First-principles data

| compound | space group | theory | ΔHf [eV atom⁻¹] |
|---|---|---|---|
| Ag3Pd2Mg4 | P-3m1 | r2SCAN meta-GGA | -0.4 |
| Rb2NaScCl6 | Fm-3m | r²SCAN+rVV10 | -2.4 |
| TaZrP | Pnma | r2SCAN meta-GGA | -1.1 |
| ZrNbMoIr | F-43m | r2SCAN meta-GGA | -0.5 |
| Sn2TlCl5 | I4/mcm | r²SCAN+rVV10 | -1.2 |
| PdAgAl2 | P4/mmm | r2SCAN meta-GGA | -0.4 |
| ZnAuBa | Immm | r2SCAN meta-GGA | -0.6 |
| PuInRb2Br6 | P21/c | r²SCAN+U | -1.8 |
| NaNi4(PO4)3 | Pnnm | r²SCAN+U | -2.0 |
| C4H4Br2CuN8O6 | P21/c | r²SCAN+rVV10 | 0.2 |
| TiNi2Ga5 | I4/mmm | r2SCAN meta-GGA | -0.4 |
| PtIr4Sc5 | P4/mmm | r2SCAN meta-GGA | -1.2 |